Compound, Symmetry, System, Theory, Remark, Result
CuO, Cmce, -, DFT (r2SCAN), -, maximum first-shell bond length around oxygen 1.962 Å
ZrHf2O, "Cc, monoclinic", -0.5% equibiaxial strain in (001), DFT (r2SCAN), -, maximum first-shell bond length around oxygen 2.269 Å; strain perpendicular to the (001) plane 0.364 %
W10O29, P2/m, +2.4% shear strain between [001] and [010], DFT (r2SCAN), doubtful: the result may have an error that comes from the set-up or the analysis, maximum first-shell bond length around oxygen 2.231 Å
Bi2InO4F, C2/m, -0.8% biaxial strain in the (001) plane, DFT (r2SCAN), -, maximum first-shell bond length around oxygen 2.509 Å; strain perpendicular to the (001) plane 0.606 %
SrNbNO2, Ima2, at 10 GPa, hybrid DFT (HSE06), -, maximum first-shell bond length around oxygen 1.984 Å; volumetric change -5.928 %
PtSeO4, "Cmcm, orthorhombic", -, hybrid DFT (HSE06), -, maximum first-shell bond length around oxygen 2.057 Å
baddeleyite-type TiO2, P21/c, +1% uniaxial strain along [010], hybrid DFT (HSE06), -, maximum first-shell bond length around oxygen 2.236 Å; average transverse strain -0.270 %
manganous sulfate (MnSO4), "Cmcm, orthorhombic", -3.6% equibiaxial strain in (001), DFT (r2SCAN), -, maximum first-shell bond length around oxygen 1.493 Å; strain perpendicular to the (001) plane 3.862 %